Computed values

Experimentally, Mg(OH)2 (P-3m1) has a density of 2.4 g/cm³ (brucite, synthetic) and a cohesive energy of 2007 kJ/mol (standard enthalpy of atomisation). According to DFT (r2SCAN), brucite Mg(OH)2 has a calculated density of 2.42 g cm⁻³ and an atomisation energy per atom of 4.28 eV atom⁻¹.